Calculated properties

amorphous Ta2O5 with 4.7 OH groups/nm², Cl atom (in ClH2Si; bonded to Si; accepting an H bond from O) of reacted SiH2Cl2 (split into ClH2Si (on O) and Cl (on Ta)), coverage = 0.79/nm2
functional: r2SCAN ΔSCF on r2SCAN+rVV10 geometries
remark: its lab check passed, but had no case like this; one small patch, and a learned potential made the glass; the surface is metastable, as it has a lower form; other products may be lower
Cl 2p3/2 binding energy (referenced to the vacuum level of the adsorbate-free surface, calibrated to one measured line): 204.71 eV

a-Si2N2O carrying 1.7 NH2, 3.4 OH and 3.4 NH groups per square nanometre, Cl atom (bonded to Al; accepting an H bond from N; one of 3 alike) of intact adsorbed AlCl3, coverage = 0.85/nm2
functional: HSE06 ΔSCF on r2SCAN+rVV10 geometries
remark: its lab check passed, but had no case like this; one small patch, and a learned potential made the glass; the surface is metastable, as it has a lower form; a bond of the surface opens
Cl 2p3/2 binding energy (referenced to the vacuum level of the adsorbate-free surface, calibrated to one measured line): 203.23 eV

monoclinic HfO2 (-111) surface after fluorination (18.3 × 10¹⁴ F atoms/cm²), Cl atom (bonded to Mo; one of 4 alike) of intact adsorbed MoOCl4, coverage = 0.76/nm2
functional: r2SCAN ΔSCF on r2SCAN+rVV10 geometries
remark: its lab check passed, but had no case like this; the surface is metastable, as it has a lower form
Cl 2p3/2 binding energy (referenced to the vacuum level of the adsorbate-free surface, calibrated to one measured line): 204.63 eV

bare α-Al2O3(0001), Cl atom (bonded to Al, and to Al of the surface; one of 2 alike) of intact adsorbed AlMeCl2, coverage 0.73 per nm²
functional: HSE06 ΔSCF on r2SCAN+rVV10 geometries
remark: its lab check passed, but had no case like this
Cl 2p3/2 binding energy (referenced to the vacuum level of the adsorbate-free surface, calibrated to one measured line): 204.90 eV

bare In0.5Ga0.5As(110), Cl atom (bonded to In of the surface) of reacted Cl2 (split into Cl (on In) and Cl (on As)), coverage 0.69 per nm²
functional: HSE06 ΔSCF on r2SCAN+rVV10 geometries
remark: its lab check passed, but had no case like this; the alloy is an ordered stand-in; other products may be lower
Cl 2p3/2 binding energy (referenced to the vacuum level of the adsorbate-free surface, calibrated to one measured line): 202.44 eV

α-cristobalite SiO2(101) with 4.9 Q³ silanols/nm², Cl atom (bonded to 2 Ga) of intact adsorbed Ga2Cl6, coverage = 0.61/nm2
functional: PBEsol ΔSCF on r2SCAN+rVV10 geometries
remark: its lab check passed, but had no case like this; partly dissociated, with a bond stretched by over 18%
Cl 2p3/2 binding energy (referenced to the vacuum level of the adsorbate-free surface, calibrated to one measured line): 205.82 eV

clean, distorted cubic TaN(100) surface, Cl atom (in ClSn; bonded to Sn, and to Ta of the surface) of reacted SnCl4 (split into Cl2Sn (on Ta) and 2 × Cl (on Ta)), coverage = 0.65/nm2
functional: RPBE ΔSCF on r2SCAN+rVV10 geometries
remark: its lab check passed, but had no case like this; the thin slab distorts; the surface is metastable, as it has a lower form; the slab is probably too thin, so it may be 0.4 eV off; other products may be lower
Cl 2p3/2 core-level binding energy relative to EF (calibrated against one experimental peak): 198.86 eV

hydrogen-passivated Ge(100)-2×1 surface with a single H on every dimer atom, Cl atom (in Cl5Si2; bonded to Si; one of 5 alike) of the adsorbed product of the step Ge-H* + Si2Cl6 → Ge-Si(SiCl3)Cl2* + HCl (SiCl3 = trichlorosilyl), coverage = 0.78/nm2
functional: PBEsol ΔSCF on r2SCAN+rVV10 geometries
remark: its lab check passed, but had no case like this; the product may have lower forms
Cl 2p3/2 binding energy (referenced to the vacuum level of the adsorbate-free surface, calibrated to one measured line): 204.80 eV

β-Si3N4 (0001) surface without adsorbates, Cl atom (bonded to Si, and to Si of the surface; Cl-Si 2.22 Å, Cl-surface Si 2.25 Å; one of 2 alike) of intact adsorbed SiHCl3, coverage = 0.67/nm2
functional: HSE06 ΔSCF on r2SCAN+rVV10 geometries
remark: its lab check passed, but had no case like this; the surface is metastable, as it has a lower form; at best metastable, as a reacted form is lower
Cl 2p3/2 binding energy (referenced to the vacuum level of the adsorbate-free surface, calibrated to one measured line): 206.59 eV

pristine Ir(111), Cl atom (in Cl4Mo; bonded to Mo, and to Ir of the surface; one of 3 alike) of the adsorbed product of the step MoCl5 → MoCl4* + Cl*, coverage = 0.98/nm2
functional: RPBE ΔSCF on r2SCAN+rVV10 geometries
remark: its lab check passed, but had no case like this; the product may have lower forms
Cl 2p3/2 core-level binding energy relative to EF (calibrated against one experimental peak): 198.42 eV

hydroxylated (-111) surface of monoclinic ZrO2 with 4.5 bridging OH groups per nm², Cl atom (bonded to Si) of intact adsorbed SiHCl3, coverage = 0.75/nm2
functional: PBEsol ΔSCF on r2SCAN+rVV10 geometries
remark: its lab check passed, but had no case like this; at best metastable, as a reacted form is lower; a bond of the surface opens
Cl 2p3/2 binding energy (referenced to the vacuum level of the adsorbate-free surface, calibrated to one measured line): 203.19 eV

hydroxylated β-Ga2O3(010), with 5.8 terminal OH and 5.8 bridging OH per nm², Cl atom (in Cl3Ti; bonded to Ti; accepting an H bond from O) of the adsorbed product of the step O-H* + TiCl4 → O-TiCl3* + HCl, coverage 0.73 per nm²
functional: r2SCAN ΔSCF on r2SCAN+rVV10 geometries
remark: its lab check passed, but had no case like this; the product may have lower forms
Cl 2p3/2 binding energy (referenced to the vacuum level of the adsorbate-free surface, calibrated to one measured line): 204.00 eV

Cl-terminated Si0.5Ge0.5(100)-(2×1) (one Cl per dimer atom), Cl atom (in Cl2MoO2; bonded to Mo; one of 2 alike) of reacted MoO2Cl2 (turned into Cl3MoO2 (with Cl from the slab, on Si)), coverage = 0.82/nm2
functional: PBEsol ΔSCF on r2SCAN+rVV10 geometries
remark: its lab check passed, but had no case like this; one random arrangement of the alloy; other products may be lower; less sure, as electrons probably drifted into a level that the hole pulls down
Cl 2p3/2 binding energy (referenced to the vacuum level of the adsorbate-free surface, calibrated to one measured line): 203.75 eV

Si-terminated bare CoSi2(111) surface (outermost trilayer Si-Co-Si), Cl atom (bonded to Si of the surface; one of 2 alike) of reacted PCl3 (split into P (on Co and Si), 2 × Cl (on Si) and Cl (on Co and Si)), coverage = 0.91/nm2
functional: PBEsol ΔSCF on r2SCAN+rVV10 geometries
remark: its lab check passed, but had no case like this; other products may be lower
Cl 2p3/2 core-level binding energy relative to EF (calibrated against one experimental peak): 198.41 eV

fluorinated w-ZnO(10-10), 11.9 F nm⁻², Cl atom (bonded to Hf, and to 2 Zn of the surface) of intact adsorbed HfCl4, coverage = 0.75/nm2
functional: HSE06 ΔSCF on r2SCAN+rVV10 geometries
remark: its lab check passed, but had no case like this; the surface is metastable, as it has a lower form; at best metastable, as a reacted form is lower; a bond of the surface opens
Cl 2p3/2 binding energy (referenced to the vacuum level of the adsorbate-free surface, calibrated to one measured line): 206.18 eV

bare zinc-blende ZnS(110), Cl atom (bonded to Hf, and to Zn of the surface; one of 2 alike) of intact adsorbed HfCl4, coverage 0.82 per nm²
functional: r2SCAN ΔSCF on r2SCAN+rVV10 geometries
remark: its lab check passed, but had no case like this
Cl 2p3/2 binding energy (referenced to the vacuum level of the adsorbate-free surface, calibrated to one measured line): 204.36 eV